GeNi₂Pd₂Si₃ (Pm) by LDA → N(E) within ~0.2 eV of E_F 0.247 states/eV per atom
Ag-Pd-Sn compound AgPd₂Sn (F4̄3m), with the lattice vectors of AgCu₂Sn by PBEsol → N(E) within ~0.2 eV of E_F 0.357 states/eV per atom, mean Fermi velocity ⟨v_F⟩ 10.06 10⁵ m/s
zirconium titanium telluride ZrTiTe₄ (P3̄m1) by PBE → N(E) within ~0.2 eV of E_F 0.403 states/eV per atom
Ni-Cu compound NiCu₃ (P6̄m2) by optB88-vdW → N(E) within ~0.2 eV of E_F 0.487 states/eV per atom, mean Fermi velocity ⟨v_F⟩ 5.707 10⁵ m/s
cobalt aluminum silicide Co₂AlSi₂ (P3̄m1), +3.38% shear deformation between [112̄0] and [0001] by PBEsol → N(E) within ~0.2 eV of E_F 0.304 states/eV per atom
cobalt telluride CoTe (P6₃/mmc) by LDA → N(E) within ~0.2 eV of E_F 0.817 states/eV per atom, mean Fermi velocity ⟨v_F⟩ 3.902 10⁵ m/s
Co-Ni-Cu-Al compound CoNiCuAl (I4̄m2) by PBEsol → N(E) within ~0.2 eV of E_F 1.217 states/eV per atom, mean Fermi velocity ⟨v_F⟩ 1.816 10⁵ m/s, spin polarisation of the electronic states near the Fermi level -62.79 %, largest on-site spin moment 0.699 μ_B
Ir-Zn compound IrZn (P6₃/mmc), with the lattice vectors of IrSn by optB88-vdW (remark: doubtful) → N(E) within ~0.2 eV of E_F 1.446 states/eV per atom, mean Fermi velocity ⟨v_F⟩ 2.958 10⁵ m/s
Al₂C₂Cd₃Ge₃ (P6̄m2), P = 3 GPa by r²SCAN → N(E) within ~0.2 eV of E_F 0.395 states/eV per atom
WCo3 (Pm-3m) by rSCAN → N(E) within ~0.2 eV of E_F 0.339 states/eV per atom, mean Fermi velocity ⟨v_F⟩ 3.365 10⁵ m/s, spin polarisation of the electronic states near the Fermi level -38.16 %, largest on-site spin moment 0.478 μ_B
TiFeTe4 (P2/m) by BLYP (remark: not the ground state) → N(E) within ~0.2 eV of E_F 0.737 states/eV per atom, spin polarisation of the electronic states near the Fermi level -36.31 %, largest on-site spin moment 0.949 μ_B
Pt₃S₂Se₄ (P3̄m1), +1.5% uniaxial strain parallel to [112̄0] by r2SCAN+rVV10 (remark: doubtful) → N(E) within ~0.2 eV of E_F 0.141 states/eV per atom
Co₃GePtSi₃ (R3) by WC → N(E) within ~0.2 eV of E_F 0.459 states/eV per atom
Mn-Fe-Co-Ni compound MnFeCoNi (Pmm2), under biaxial strain of +0.8% in the (001) plane by PBEsol → N(E) within ~0.2 eV of E_F 1.231 states/eV per atom, mean Fermi velocity ⟨v_F⟩ 2.239 10⁵ m/s, spin polarisation of the electronic states near the Fermi level 31.34 %, largest on-site spin moment 2.151 μ_B, mean biaxial stress (tension positive) 4.343 GPa
TiBi (Fm-3m) by PBEsol → N(E) within ~0.2 eV of E_F 1.272 states/eV per atom, mean Fermi velocity ⟨v_F⟩ 2.950 10⁵ m/s
tantalum vanadium telluride TaVTe₂ (R3̄m) by PBEsol → N(E) within ~0.2 eV of E_F 1.231 states/eV per atom, mean Fermi velocity ⟨v_F⟩ 3.097 10⁵ m/s
titanium tungsten chromium carbide TiWCr₂C₂ (P4mm), +0.75% uniaxial strain parallel to [110] by LDA → N(E) within ~0.2 eV of E_F 0.607 states/eV per atom
tungsten platinum germanide W₂PtGe₅ (P4/mmm) by PBEsol → N(E) within ~0.2 eV of E_F 0.766 states/eV per atom
PbSiCSn (P3m1) by optB88-vdW (remark: doubtful: the average over energy may be far from the value at the Fermi level itself, and can even change the other way) → N(E) within ~0.2 eV of E_F 0.298 states/eV per atom
VC (Fm-3m), on the lattice of TiC by PBE → N(E) within ~0.2 eV of E_F 0.691 states/eV per atom, mean Fermi velocity ⟨v_F⟩ 3.985 10⁵ m/s
silver osmium calcium oxide AgOsCa₂O₆ (Fm3̄m) by PBE → N(E) within ~0.2 eV of E_F 0.762 states/eV per atom, spin polarisation of the electronic states near the Fermi level 65.73 %
scandium ruthenium iron oxide ScRuFe₂O₆ (R3) by PBEsol (remark: doubtful) → N(E) within ~0.2 eV of E_F 0.398 states/eV per atom, spin polarisation of the electronic states near the Fermi level -66.91 %
RuFeIn2 (P4/mmm), at 6 GPa by PW91 → N(E) within ~0.2 eV of E_F 1.137 states/eV per atom, mean Fermi velocity ⟨v_F⟩ 2.632 10⁵ m/s, spin polarisation of the electronic states near the Fermi level -71.49 %, largest on-site spin moment 2.039 μ_B
AsSe₂Te₂Y (P6̄m2), with the lattice vectors of YTaSe₂Te₂ by PBE+D3(BJ) → N(E) within ~0.2 eV of E_F 0.827 states/eV per atom